First-principles data

## amorphous In-Ga oxide (In:Ga = 1:1), O atom (bonded to 2 In and 1 Ga at 1.83 to 2.10 Å), defect-free, quenched sample 4
HSE06 on r2SCAN geometries results
remark: such values missed their lab check; a learned potential made the glass
quadrupole coupling C_Q of ¹⁷O: 5.17 MHz

## amorphous InGaZnO4 with a low mass density of 5.24 g cm⁻³, O atom (bonded to 1 In and 2 Ga; 3.14 Å from the defect) at an O vacancy holding one H (charge -1; as H on metal; the missing O was bonded to 1 Ga and 2 Zn; nearest metals Zn at 1.6 Å, Ga at 1.7 Å, Zn at 2.1 Å, Zn at 2.8 Å and Zn at 3.7 Å)
HSE06 on r2SCAN geometries results
remark: such values missed their lab check; a learned potential made the glass; it may ionize in a larger cell; metals trap two of the electrons, and in HSE06 such forms are almost never as stable as charge +1
quadrupole coupling C_Q of ¹⁷O: 5.60 MHz

## a-InGaZnO (In:Ga:Zn = 2:1:1), O atom (bonded to 1 In, 1 Ga and 1 Zn; 2.89 Å from the defect) at an O vacancy holding one H (charge -1; as H on metal; the missing O was bonded to 4 In; nearest metals In at 1.9 Å, In at 2.4 Å, In at 2.7 Å, In at 2.9 Å and In at 3.5 Å)
HSE06 on r2SCAN geometries results
remark: such values missed their lab check; a learned potential made the glass; it may ionize in a larger cell; metals trap two of the electrons, and in HSE06 such forms are almost never as stable as charge +1
quadrupole coupling C_Q of ¹⁷O: 2.57 MHz

## amorphous In-Ga-Zn oxide (In:Ga:Zn = 1:1:2), O atom (bonded to 1 Ga and 3 Zn at 1.86 to 2.09 Å), defect-free, quenched sample 6
DFT-r2SCAN results
remark: such values missed their lab check; a learned potential made the glass
quadrupole coupling C_Q of ¹⁷O: -1.59 MHz
field-gradient asymmetry η: 0.27

## a-InGaZnO (In:Ga:Zn = 5:1:3), O atom (bonded to 1 In and 2 Ga at 1.86 to 2.09 Å), defect-free, melt-quenched sample 4
DFT-r2SCAN results
remark: such values missed their lab check; a learned potential made the glass
quadrupole coupling C_Q of ¹⁷O: 6.49 MHz
field-gradient asymmetry η: 0.35

## a-InZnO (In:Zn = 5:1), O atom (bonded to 3 In and 1 Zn; 3.20 Å from the defect) at an O vacancy holding two H (charge +2; as one H on metal and a hydroxyl; the missing O was bonded to 4 In and 1 Zn; nearest metals Zn at 2.0 Å, In at 2.3 Å, In at 2.6 Å, In at 2.7 Å and In at 2.8 Å)
HSE06 on r2SCAN geometries results
remark: such values missed their lab check; a learned potential made the glass
quadrupole coupling C_Q of ¹⁷O: -3.21 MHz

## a-InGaZnO (In:Ga:Zn = 4:1:1), O atom (bonded to 2 In, 1 Ga and 1 Zn; 3.74 Å from the defect) at interstitial H (charge -1; as H on metal; nearest metals In at 1.8 Å, In at 2.5 Å, In at 2.9 Å, Zn at 3.3 Å and Zn at 3.5 Å)
HSE06 on r2SCAN geometries results
remark: such values missed their lab check; a learned potential made the glass; usually not the lowest form at this charge; includes a lasting rearrangement of the glass
quadrupole coupling C_Q of ¹⁷O: -2.10 MHz

## a-InGaZnO (In:Ga:Zn = 10:1:1), O atom (bonded to 3 In and 1 Zn; to 3 In without the defect; 2.26 Å from the defect) at an O vacancy (charge +2; the missing O was bonded to 2 In and 1 Zn; nearest metals In at 2.1 Å, Zn at 2.2 Å, In at 2.6 Å, In at 3.3 Å and In at 3.4 Å)
HSE06 on r2SCAN geometries results
remark: such values missed their lab check; a learned potential made the glass; the sign means little, as η is near 1
quadrupole coupling C_Q of ¹⁷O: 2.71 MHz